First-principles data

Formula & Case & Method & Remark & Result \\
\hline
α-cristobalite SiO2(101) with 4.9 single silanols per nm² & band of the Si-O stretch of OH bonded to Si (3 modes per cell) at the reacting site after the step Si-O-H* + HfCl4 → Si-O-HfCl3* + HCl (earlier: SiCl4 binds at O-H and loses Cl as HCl, then H2O replaces the grafted group's Cl with OH, releasing HCl (three times)), 1.6 nm² cell & PBEsol & not checked against measurements; the product may have lower forms & out-of-plane IR intensity per cell 190 km/mol \\
unpassivated Ge(100) reconstructed into asymmetric dimers with p(2×2) periodicity & band of the symmetric Hf-N stretch of N bonded to two C and Hf (mixed with the rock of CH3 bonded to N; symmetric N-C stretch of CH3 bonded to N; one mode per cell) at the reacting site after the step Hf(NMe2)4 → Hf(NMe2)3* + NMe2*, supercell cross-section 1.3 nm² & PBEsol & not checked against measurements; another conformer than in r2SCAN+rVV10; the product may have lower forms; rough, from few k-points & integrated IR absorption intensity per cell, summed over both in-plane polarisations 1.8 km/mol \\
otherwise H-covered Si(110) & band of the Si-H stretch of SiH bonded to three Si (2 modes per cell) beside the reacting site before the step PH3(g) → PH2* + H* (at two bonded surface atoms (bare Si and bare Si)), 1.3 nm² cell & PBEsol & not checked against measurements & out-of-plane IR intensity per cell 16 km/mol \\
TiN(111), with a full layer of NH in the places of the next N & band of the Mo-Cl stretch of Cl bonded to Mo (mixed with the antisymmetric Ti-N stretch of N bonded to Mo and three Ti; one mode per cell) at the reacting site after the step N-H* + MoO2Cl2 → N-MoO2Cl* + HCl, 0.9 nm² cell & r2SCAN+rVV10 & not checked against measurements; an idealized termination; the product may have lower forms & out-of-plane IR intensity per cell 9.9 km/mol \\